r2SCAN, for one domain at 0 K gives Li₅Ta₅W₃O₂₄ [R3, rhombohedral] an abs(d33) of 8.7 pC/N.
r2SCAN, for one domain at 0 K gives NaBe₄TaO₇ [F-43m, cubic] an abs(d33) of 0.0 pC/N.
PBEsol, for one domain at 0 K predicts that Na₂S [P6₃mc, hexagonal] has an abs(d33) of 133.3 pC/N.
PBEsol, for one domain at 0 K gives NaTaO₃ [R3c, rhombohedral] an abs(d33) of 27.8 pC/N.